DFT results

IrCo2Ni2Al5 [P4mm], neutral Ir-on-Ni antisite (next to 8 Al, 1 Co, 1 Ir and 4 Ni), 40-atom cell
functional: DFT-r2SCAN
mean outward shift of the defect site's first shell of neighbours: 0.028 Å
largest shift of a host atom: 0.046 Å

In$_3$PtTi$_{12}$ [No. 123], neutral platinum-on-indium antisite defect (site 2 of 2), 32-atom simulation cell
functional: DFT-r2SCAN
mean outward shift of the defect site's first shell of neighbours: -0.052 Å
largest shift of a host atom: 0.103 Å